Calculated properties

Bis(ethylbenzene)molybdenum adsorbed on a full inhibitor layer of aniline (bound by aniline → C6H6N* + ½ H2; 2.6 per nm²) on bare Mo(110) (1.54 nm² cell, gas at 10 Pa) was studied in transition-state theory on rev-vdW-DF2//r2SCAN+rVV10 (remark: not checked against measurements; a structure isn't fully relaxed; with estimated vibrations), where its log10 θ_mol,eq (fractional, non-reactive) at 250 °C equals -7.7. N on O's site in amorphous Ga-Zn oxide (Ga:Zn = 5:1) (at an O site originally bonded to Ga at 1.83 Å, Ga at 1.86 Å, Ga at 1.93 Å, Fermi level at the conduction band minimum, against ½N2 and ½O2) was studied in HSE06 (relaxed in HSE06) (remark: a learned potential made the glass; not checked against measurements, and a related check on crystals missed; one site in one model; includes a lasting rearrangement of the glass), where its defect formation energy E^f[X^q] for q = -1 equals 2.94 eV. N_i migration in Al3Ru2 (I4/mmm) (highest saddle point for diffusion in the (001) plane, N coordinated by 3 Al and 1 Ru) was studied in r2SCAN, where its lower vibrational energy ħω of N perpendicular to the migration path (host atoms fixed) equals 66 meV and its higher vibrational energy ħω of N perpendicular to the migration path (host atoms fixed) equals 93 meV. Within r2SCAN+rVV10//rev-vdW-DF2, the reaction C6H6* → CHCHCHCHCHCH* on Rh(111) (remark: the same calculation in rev-vdW-DF2 missed its lab check; the slab's lower magnetic state isn't used) is found to have an energy barrier for the surface reaction from the adsorbed initial state of 1.49 eV and an energy of the activated complex relative to the reactant in the gas phase of -1.32 eV.